Simulation summary

CaPdAl$_3$ (I4mm, #107) | DFT-r2SCAN | line resistivity at 8 nm linewidth and 300 K (square cross-section, r2SCAN with any spin-orbit coupling correction): 21.9 μΩ cm | τ$_{Drude}$ (300 K, r2SCAN, SOC-corrected where applicable): 11.6 fs | r2SCAN Ziman electron-phonon resistivity at 77 K, SOC-corrected where applicable: 1.70 μΩ cm | r2SCAN plasma energy including any spin-orbit correction: 6.03 eV | d ln ρ$_e$-ph/dT at T = 300 K (r2SCAN, SOC-corrected where applicable): 0.373 % per K | resistivity along the most resistive direction divided by that along the least resistive (r²SCAN, any spin-orbit correction included): 1.06